Calculated properties

At the r²SCAN+rVV10 level, Mg2CaCl6 (P-31m, No. 162) shows a crystallographic density D_x of 2.31 g/cm³, an energy relative to competing phases of 27 meV per atom and a cohesive energy (E_coh) of 3.92 eV atom⁻¹.